crystal, symmetry, system, method, remark, result, lab value
cubic La₃BiO₆, Ia-3, -, HSEsol, -, magnetic moment 0.00 μ_B/atom, -
hexagonal Bi₂Se₃, P6₃mc, (10-10) slab, r2SCAN+rVV10, -, E_surf 0.56 J m-2, -
K4Ba(CN2)2S, I4/mmm, (112) surface, r2SCAN, -, E_surf 0.19 J m-2, -
rhombohedral Sc₁₅VFeRu₈Pt₇, R3m, -, r2SCAN, -, ρ_calc 9.25 g/cm³; decomposition energy (negative if stable) 75 meV/atom; E_coh 5.88 eV atom⁻¹; electronic DOS g(EF) 0.24 per eV per atom, -
cubic ZrP, Fm-3m, -, r2SCAN+rVV10, -, ρ_calc 5.52 g/cm³; decomposition energy (negative if stable) 43 meV/atom; E_coh 6.29 eV atom⁻¹; electronic DOS g(EF) 0.45 per eV per atom, "density = 5.43 g/cm³ (α, X-ray)"
monoclinic Cu₂Al₂Si₅Se₁₀, C2, -, r2SCAN+rVV10, -, magnetic moment 0.00 μ_B/atom, -
tetragonal Ni₃Be₂, I4/mmm, -, r2SCAN, -, atomic volume 9.0 Å³ per atom, -
orthorhombic CuAl, Pmma, -, r2SCAN, -, E_form -0.20 eV atom⁻¹, CuAl (C2/m): formation enthalpy = -9.5 kcal/mol (298 K)
monoclinic Ca₇Ag₁₆CdTe₁₆, P2/m, -, HSEsol, -, E_form -0.75 eV atom⁻¹, -
triclinic UV₂O₇(SeO₃), P-1, (10-1) slab, r2SCAN+rVV10, -, E_surf 0.16 J m-2, -
orthorhombic Rb₂Lu₂Ti₃O₁₀, Pbca, -, r2SCAN, -, ρ_calc 6.18 g/cm³; decomposition energy (negative if stable) 15 meV/atom; E_coh 6.36 eV atom⁻¹, -
rhombohedral Al₃VO₆, R32, -, r2SCAN+U, -, magnetic moment 0.00 μ_B/atom, -
trigonal Ag₂MnTeO₆, P-31c, -, HSE06+D3, -, calculated smallest valence-to-conduction band separation at the same k-point 2.36 eV; calculated SOC-corrected band gap 2.33 eV; ρ_calc 6.59 g/cm³; decomposition energy (negative if stable) -30 meV/atom, -
PaCo2Sn, Fm-3m, -, r2SCAN, -, atomic volume 17.4 Å³ per atom, -
NbMn, Pm-3m, -, r2SCAN, -, average energy of a set of vacancies 1.90 eV, -
tetragonal LaAuPb₃, I4mm, -, r2SCAN, -, atomic volume 30.2 Å³ per atom, -
CsY14Ge12Te2, Immm, -, r2SCAN, -, E_form -1.03 eV atom⁻¹, -
tetragonal Rh₂ZnTe, P4/nmm, -, r2SCAN, -, calculated band gap 0.00 eV, -
GeSiSe4, I-4, -, HSE06, -, calculated smallest valence-to-conduction band separation at the same k-point 3.07 eV, -
trigonal Ta₄Ga₂C₃, P-3m1, -, r2SCAN, -, bulk modulus B 205 GPa, -
Ce2AsO2, P-3m1, -, r2SCAN, the magnetic order is undecided, magnetic moment 0.00 μ_B/atom, -
InSe, Pnnm, -, r2SCAN+rVV10, -, E_form -0.64 eV atom⁻¹, InSe (phase not stated): formation enthalpy = -118 kJ/mol (298.15 K)
CsK2SnBS5, P-1, -, r2SCAN+rVV10, -, atomic volume 28.1 Å³ per atom, -
trigonal Hf₆CN₂, P-31m, -, r2SCAN, -, atomic volume 15.8 Å³ per atom, -
cation-ordered orthorhombic ZnTiN₂, -, (010) slab, r2SCAN, -, E_surf 1.79 J m-2, -
hexagonal MgRuSi, P-62m, -, r2SCAN, -, magnetic moment 0.00 μ_B/atom, -
triclinic Lu₈Nb₈O₃₁, P1, -, a fit to the RPA's screening (on r2SCAN's bands), -, inverse screening length 1.42 Å⁻¹, -
tetragonal CaCu₂SiSe₄, I-42m, -, HSE06, -, calculated smallest valence-to-conduction band separation at the same k-point 2.57 eV, -
triclinic Co₂Mn₄O₁₁, P-1, -, r2SCAN, -, atomic volume 9.0 Å³ per atom, -
ThCr2Si2-type SrCo₂Si₂, I4/mmm, "(001) slab, alternative termination, non-spin-polarized", r2SCAN, -, E_surf 1.22 J m-2, -
orthorhombic Fe₁₄Si₄Te₅, Cmmm, -, r2SCAN, -, ρ_calc 7.01 g/cm³; decomposition energy (negative if stable) 277 meV/atom; E_coh 4.06 eV atom⁻¹; electronic DOS g(EF) 0.48 per eV per atom, -
monoclinic SrWO₄, P2₁/c, -, r2SCAN+rVV10, -, shear modulus 24 GPa; Young modulus 63 GPa, -